Calculated properties

[r²SCAN+rVV10] TlBa6Ru4NbO18 [P-3m1]: net magnetic moment = 0.0 μB/atom